Calculated properties

Q: What does r²SCAN+rVV10 give for a surface Mo atom (bonded to O and 10 Mo, and to O of the adsorbate; 1.1 Å below the adsorbate-free surface's top heavy atom) beside reacted AlMe2(OiPr) (split into C4H10AlO (on Mo and O) and CH3 (on Mo)) on Mo(110) with one threefold-site O atom per two top-layer Mo atoms (2×1 periodicity) (surface concentration Γ = 0.89 nm⁻²) (remark: other products may be lower)?
A: The Mo-O bond distance is 2.37 Å, the minimum bond distance r_min(Mo–Mo) is 2.54 Å, the length of the longest molybdenum–molybdenum bond is 3.26 Å and the distance from surface Mo to the bonded O atom of the adsorbate is 2.27 Å.